First-principles data

Ca4As2O(001) [I4/mmm] on SiO2(10-11) [P3221], coincidence cell 2; r²SCAN+rVV10; shortest interatomic distance across the interface: 2.21 Å
TiAl(110) [P4/mmm] on AgCu2PS4(010) [Pmn21]; r²SCAN+rVV10; shortest interatomic distance across the interface: 2.27 Å; dipole potential step across the interface: -0.718 eV
TaO2(110) [P42/mnm] on La2SiO5(010) [P21/c]; r²SCAN+rVV10; shortest interatomic distance across the interface: 2.06 Å; dipole potential step across the interface: 0.982 eV
Ta5N6(0001) [P63/mcm] on AlSb(111)A [F-43m], coincidence cell 2; r²SCAN+rVV10; shortest interatomic distance across the interface: 2.04 Å; dipole potential step across the interface: 0.701 eV
Au(111) [Fm-3m] on TbN(100) [Fm-3m]; r²SCAN+rVV10; shortest interatomic distance across the interface: 2.36 Å; dipole potential step across the interface: 2.18 eV
P-31c Ti3O(0001) on F-43m GaSb(111)A; r²SCAN+rVV10; shortest interatomic distance across the interface: 2.61 Å; dipole potential step across the interface: 0.909 eV
TiN(100) [Fm-3m] on K2PdCl6(100) [Fm-3m]; r²SCAN+rVV10; shortest interatomic distance across the interface: 2.40 Å; dipole potential step across the interface: -2.12 eV
TiSi2(010) [Cmcm] on Cd2GeAs4(101) [Pnma], coincidence cell 3; r²SCAN+rVV10; shortest interatomic distance across the interface: 2.57 Å; dipole potential step across the interface: -0.756 eV
Nb3Ge(111) [Pm-3n] on ZrO2(111) [Fm-3m]; r²SCAN+rVV10; shortest interatomic distance across the interface: 2.09 Å; dipole potential step across the interface: -0.141 eV
NbRu(110) [P4/mmm] on SrMg2As2(10-11) [P-3m1]; r²SCAN+rVV10; shortest interatomic distance across the interface: 2.54 Å; dipole potential step across the interface: 1.80 eV
P63/mmc Ti3SiC2(0001) on I-42d CuGaS2(101); r²SCAN+rVV10; shortest interatomic distance across the interface: 2.35 Å; dipole potential step across the interface: -0.165 eV
ZrN(100) [Fm-3m] on Ag2BaS2(0001) [P-3m1]; r²SCAN+rVV10; shortest interatomic distance across the interface: 2.48 Å; dipole potential step across the interface: -1.23 eV
Pm-3n Nb3Pt(110) on R-3m LaSb5O12(10-14); r²SCAN+rVV10; shortest interatomic distance across the interface: 1.89 Å
Al(110) [Fm-3m] on YNbO4(010) [C2/c], coincidence cell 2; r²SCAN+rVV10; shortest interatomic distance across the interface: 1.83 Å; dipole potential step across the interface: 0.458 eV
Ta(111) [Im-3m] on RbTmS2(0001) [R-3m], coincidence cell 2; r²SCAN+rVV10; shortest interatomic distance across the interface: 3.78 Å; dipole potential step across the interface: 2.17 eV
Mo3B2(100) [P4/mbm] on Mg2SiO4(100) [Pnma]; r²SCAN+rVV10; shortest interatomic distance across the interface: 2.19 Å; dipole potential step across the interface: 2.00 eV
Co2Si(001) [Pnma] on HgCdO2(11-1) [C2/m]; r²SCAN+rVV10; shortest interatomic distance across the interface: 1.65 Å; dipole potential step across the interface: 0.191 eV
I41/amd TiO2(112) on P-43m Cu3VS4(100); r²SCAN+rVV10; shortest interatomic distance across the interface: 1.87 Å
Na3P(0001) [P63/mmc] on Si(111) [Fd-3m], coincidence cell 2; r²SCAN+rVV10; shortest interatomic distance across the interface: 2.37 Å
I4/mmm HfH2(101) on P-421m AgYTe2(100); r²SCAN+rVV10; shortest interatomic distance across the interface: 2.48 Å; dipole potential step across the interface: -1.34 eV
Ac(111) [Fm-3m] on NaLuS2(0001) [R-3m], coincidence cell 2; r²SCAN+rVV10; shortest interatomic distance across the interface: 3.27 Å; dipole potential step across the interface: 2.64 eV
Pnma NiGe(001) on Pna21 CdP2(100); r²SCAN+rVV10; shortest interatomic distance across the interface: 2.26 Å; dipole potential step across the interface: 0.650 eV
YGa2(10-11) [P6/mmm] on MgGeAs2(110) [I-42d]; r²SCAN+rVV10; shortest interatomic distance across the interface: 2.45 Å; dipole potential step across the interface: -0.158 eV
Pm-3m RuAl(100) on Immm K2PtS2(011); r²SCAN+rVV10; shortest interatomic distance across the interface: 2.30 Å; dipole potential step across the interface: 2.90 eV